Task: estimate the HSE06 ΔSCF on r2SCAN+rVV10 geometries result for a surface Ga atom (bonded to 3 N, and to Cl of the adsorbate; 0.1 Å below the adsorbate-free surface's top heavy atom; one of 2 alike) beside reacted Si2Cl6 (split into Cl4Si2 (on Ga and N) and 2 × Cl (on Ga)) on clean GaN(10-10) surface (surface coverage 1.01 nm⁻²) (remark: its lab check passed, but had no case like this; other products may be lower).
Answer: Ga 2p3/2 relative binding energy (substrate line set to zero) 1.34 eV

Q: What does r2SCAN ΔSCF on r2SCAN+rVV10 geometries give for a surface Ga atom (bonded to 3 As, and to O of the adsorbate; 0.5 Å below the adsorbate-free surface's top heavy atom) beside intact adsorbed HCOOH on clean GaAs(110) surface (surface coverage 0.74 nm⁻²) (remark: its lab check passed, but had no case like this)?
A: The Ga 2p3/2 relative binding energy (substrate line set to zero) is 0.22 eV, the Ga 2p3/2 XPS shift due to initial-state effects, measured from the substrate's own peak is -0.17 eV and the final-state term of ΔEB(Ga 2p3/2) relative to the substrate peak is 0.39 eV.